First-principles data

We ran optB88-vdW//rev-vdW-DF2 on the dissociation of adsorbed SiH2I2 into adsorbed SiHI2 and H on PF3-precovered Co/Si-terminated CoSi(100) (4.3 PF3/nm²) (slab area 1.17 × 10⁻¹⁴ cm² per cell) (remark: the same calculation in rev-vdW-DF2 missed its lab check on clean surfaces' barriers; it binds differently on the clean surface; the clean surface's value is doubtful) and found that its ΔETS relative to the clean surface (gas-phase reference for both) is 1.25 eV.
We ran rev-vdW-DF2 on OH adsorbed on the Ir(111) surface precovered with 3.9 × 10^14 CO/cm² (slab area 1.03 × 10⁻¹⁴ cm² per cell) and found that its smallest bond length between O of the adsorbate and Ir of the surface is 2.17 angstrom and its d_O–H of the adsorbed species is 0.98 angstrom.
When a complex of the H interstitial and a Cl atom occupying a Se lattice site in 2H-WSe2 (2H phase, experimental lattice parameters, -1 charge state, Cs symmetry) is calculated with DFT-HSE06, the mean separation of the defect's hydrogen atom from 2 neighbouring tungsten atoms is 1.823 angstrom.
When C2H5* → CH3* + CH2* on the Al/Cu-terminated θ-CuAl2(101) surface is calculated with rev-vdW-DF2, the carbon–carbon distance in the transition structure (bond being broken) is 2.40 angstrom, the imaginary frequency of the transition state (magnitude, rigid slab) is 357 cm^-1, the net atomic Bader charges summed over the adsorbate in the transition state is -0.99 e and the ZPE correction to the forward barrier is -0.14 eV.
When the product adduct in the gas-phase ligand-exchange reaction of WBr5 with SiH(CH3)3 to give WHBr4 and SiBr(CH3)3 (2S+1 = 2) is calculated with PBE0-D3(BJ)//ωB97X-D3(BJ) (remark: not checked against measurements; strong spin-orbit coupling is left out), the ΔH(298 K) relative to separated reactants is -68.1 kJ/mol.
When Pca2₁ ZrO2 with an uncompensated oxygen-vacancy concentration of 3.12% of the O sublattice (Zr32O62 supercell, 0% biaxial strain in the (111) film plane) is calculated with r²SCAN+rVV10, the mean polar shift of the anions from ideal fluorite positions is 0.307 angstrom.
We ran DFT-r2SCAN on an O atom (bonded to 1 In, 1 Ga and 1 Zn; 2.92 Å from the defect) at an O vacancy holding one H (charge -1; as H on metal; the missing O was bonded to 2 In and 2 Ga; nearest metals Ga at 1.7 Å, Ga at 1.9 Å, In at 2.9 Å, In at 3.4 Å and In at 3.4 Å) in amorphous mixed oxide of indium, gallium and zinc in the atomic proportions 3:2:1 (remark: such values missed their lab check; a learned potential made the glass; it may ionize in a larger cell; metals trap two of the electrons, and in HSE06 such forms are almost never as stable as charge +1; includes a lasting rearrangement of the glass) and found that its oxygen-17 quadrupolar coupling C_Q is 3.87 MHz and its EFG asymmetry parameter η is 0.82.
When the etch step CF4(g) → CF3 (on 1 Ni) + F (on 3 Ni) (CF4 breaking its C-F bond) on pristine Ni(111) surface (periodic surface cell, 0.83 nm² in area) is calculated with r²SCAN+rVV10 (remark: not checked against measurements), the adsorption energy before reaction (negative if bound) is -0.23 eV and the reaction energy from the separated reactants to the product is -0.81 eV.
We ran RPBE on rescaled r²SCAN geometries on the bound Br–vacancy pair, with the vacancy on the Ti site, in TiAl (P4/mmm) (remark: not checked against measurements; run without spin, though r2SCAN would give the crystal moments) and found that its log10 of the vacancy concentration per host atom required to trap 50% of the Br at 100 °C is -46.6, its log10 of the vacancy concentration per host atom required to trap 50% of the Br at 400 °C is -26.2 and its log10 of the vacancy concentration per host atom required to trap 50% of the Br at 800 °C is -16.8.
When a bilayer of GaSe-type GaInS2 (S-In-Ga-S from the bottom) on ZrS2 sliding from AbC AbbA to AbC BccB stacking (site order bottom to top, uppercase = anion, coherently strained layers) is calculated with DFT (LDA) (remark: not checked against measurements; the LDA lacks long-range dispersion), the interlayer binding energy (in AbC AbbA stacking) is 11.04 meV/Å².
We ran DFT-r2SCAN on N on O's site near the interface of SiO2 on Si(001) (0.3 Å into the Si from interface 2, at a site bonded to 2 Si, Fermi level at the VBM of Si, against N2 molecules and O2 molecules) (remark: one site in one model; not checked against measurements) and found that its E_f (q = 0) is 4.03 eV and its E_f (q = -1) is 4.24 eV.
We ran HSE06 ΔSCF on r²SCAN+rVV10 geometries on a C atom (in C2F3O2; bonded to 3 F and C) of the adsorbed product of the step OH* + CF3COOH → O2CCF3* + H2O on hydroxylated β-Ga2O3(010), with 5.8 terminal OH and 5.8 bridging OH per nm² (coverage 0.73 per nm²) (remark: not checked against measurements; the product may have lower forms) and found that its C 1s core-level shift with respect to C bound to 3 F and another C in gaseous CF3COOH is -1.38 eV.
We ran rev-vdW-DF2 on the band of the O-H stretch of hydrogen-bonded OH bonded to two Hf (the lower in wavenumber of 2 such; one mode per cell) at the reacting site before the step O-H* + O-HfCl3* → (O)2HfCl2* + HCl (earlier: HfCl4 binds at O-H and loses Cl as HCl; one surface proton had also moved) on hydroxylated monoclinic HfO2(001), with 7.6 bridging OH per nm² (1.1 nm² cell) (remark: not checked against measurements) and found that its per-cell infrared absorption intensity for light polarized normal to the surface is 0.3 km/mol.
We ran PBE0-D3(BJ)//ωB97X-D3(BJ) on the reactant complex of the gas-phase reaction Ru(C2H5)Cp(CO)2 + Si(O)(OSiH3)2 → Ru(OSi(OSiH3)2(CH2CH3))Cp(CO)2 (singlet; second reactant: a molecular model of a silanone, which is an Si=O; surface modeled: silica) (remark: not checked against measurements) and found that its ΔH(298 K) relative to separated reactants is -53.9 kJ/mol.
When a complex of a F atom occupying an O lattice site and an Al atom occupying a Hf lattice site in ordered Hf0.5Zr0.5O2 (Pc) (polar orthorhombic, layer-by-layer Hf/Zr ordering on (001), defect charge -1, total spin 1/2, O site (nearest neighbors: 2 Hf + 1 Zr, avg. 2.11 Å), defect point group ≈ C1) is calculated with r²SCAN on HSE06 geometries, the spin population summed over all Al atoms is 0.00 electrons, the spin population summed over all F atoms is 0.01 electrons, the spin population summed over all Hf atoms is 0.13 electrons, the spin population summed over all O atoms is 0.29 electrons and the spin population summed over all Zr atoms is 0.57 electrons.
We ran DFT-r2SCAN on a complex of the H interstitial and a Se monovacancy in zinc-blende ZnSe (F-43m) (charge -1, C2v symmetry, atom: the defect's H, with 2 Zn as neighbours) (remark: the cell may be too small) and found that its Einstein frequency along the stiffest axis (all other atoms fixed) is 1394 cm^-1, its second-highest vibrational wavenumber from the single-atom partial Hessian (all other atoms frozen) is 668 cm^-1 and its lowest principal Einstein frequency of the atom with the rest of the lattice held fixed is 578 cm^-1.
When interstitial vanadium diffusion in TiSi (Pnma) (axes b < c < a) is calculated with PBEsol on r²SCAN geometries (remark: not checked against measurements), the Em along [010] is 0.49 eV, the barrier to long-range 3D migration is 0.68 eV and the formation energy of the highest transition state for V migration, referenced to bulk V is 4.89 eV.
We ran r²SCAN with HSE06 band edges on a Pt atom occupying a Ta lattice site in LiNbO3-type LiTaO3 (remark: spin-orbit coupling matters here, and is left out; less sure for a partly filled d or f shell; a charge may not be stable; the host's gap is unsure) and found that its (+2/+1) thermodynamic transition level above the valence band edge is 1.29 eV, its (+2/+1) thermodynamic transition level below the conduction band edge is 4.15 eV, its (+1/0) thermodynamic transition level above the valence band edge is 1.52 eV and its (+1/0) thermodynamic transition level below the conduction band edge is 3.92 eV.
When a C atom (in C2H6Ga; bonded to 3 H and C) of the adsorbed product of the step O-GaEt2* → O-GaHEt* + CH2=CH2 (earlier: GaEt3 binds at O-H and loses Et as C2H6) on hydroxylated α-cristobalite SiO2(101) (single silanols, 4.9 OH/nm²) (adsorbed at an areal density of 0.61/nm²) is calculated with r²SCAN+rVV10 (remark: the product may have lower forms), the internuclear distance of the carbon-hydrogen bond is 1.09 angstrom, the interatomic distance between bonded C atoms is 1.53 angstrom and the height z (z = 0 at the top heavy atom of the adsorbate-free surface) is 1.6 angstrom.
When a C atom (bonded to H, N and C) of intact adsorbed pyrrole on hydroxylated monoclinic ZrO2(-111) surface (4.5 bridging OH/nm²) (adsorbed at an areal density of 0.75/nm²) is calculated with HSE06 ΔSCF on r²SCAN+rVV10 geometries (remark: its lab check passed, but had no case like this), the C 1s binding energy (referenced to the vacuum level of the adsorbate-free surface, calibrated to one measured line) is 290.07 eV.
We ran ωB97M-V//ωB97X-D3(BJ) on the gas-phase reaction MoCp2 + Si(OH)(OSiH3)3 → MoH(OSi(OSiH3)3)Cp2 (second reactant: a molecular model of a lone silanol; surface modeled: silica) (remark: not checked against measurements) and found that its H(products) − H(reactants) at 298 K is -123.3 kJ/mol, its Gibbs free energy of reaction at 100 °C and 1 bar is -33.2 kJ/mol, its Gibbs free energy of reaction at 200 °C and 1 bar is -9.7 kJ/mol, its Gibbs free energy of reaction at 300 °C and 1 bar is 13.7 kJ/mol and its Gibbs free energy of reaction at 400 °C and 1 bar is 36.9 kJ/mol.
We ran rev-vdW-DF2 on the band of the N-C stretch of CH3 bonded to N (mixed with the C-C stretch of CH3 bonded to C; 3 modes per cell) at the reacting site after the step Si-H* + Hf(NEtMe)4 → Si-Hf(NEtMe)3* + HNEtMe on H/Si0.5Ge0.5(100)-(2×1) with two H per dimer (one on each atom) (computational cell 1.2 nm² in area) (remark: one random arrangement of the alloy; the product may have lower forms) and found that its mean bond distance of the stretching bonds is 1.458 angstrom.
When a Ga atom (neighbours O at 1.79, 1.82 and 1.84 Å; H at 1.63 Å; nearest metal In at 3.06 Å; 1.63 Å from the defect) at interstitial H (charge -1; as H on metal; nearest metals Ga at 1.6 Å, In at 1.9 Å, Ga at 2.9 Å, Ga at 3.3 Å and In at 3.6 Å) in amorphous In-Ga oxide (In:Ga = 1:2) is calculated with HSE06 ΔSCF on r²SCAN geometries (remark: not checked against measurements; a learned potential made the glass; usually not the lowest form at this charge; without the cell's charged background, about 0.2 eV higher per unit of positive charge), the ΔEB(Ga 2p) with respect to the pristine-film Ga average is -0.57 eV.
We ran DD-RSH-CAM on Pt on Al's site in GaAl3P4 (P-43m) (an ordered alloy) (remark: spin-orbit coupling matters here, and is left out; less sure for a partly filled d or f shell) and found that its (+1/0) thermodynamic transition level above the valence band edge is 0.72 eV, its (+1/0) thermodynamic transition level below the conduction band edge is 1.74 eV, its (0/-1) thermodynamic transition level above the valence band edge is 1.30 eV, its (0/-1) thermodynamic transition level below the conduction band edge is 1.16 eV, its (-1/-2) thermodynamic transition level above the valence band edge is 2.09 eV and its (-1/-2) thermodynamic transition level below the conduction band edge is 0.37 eV.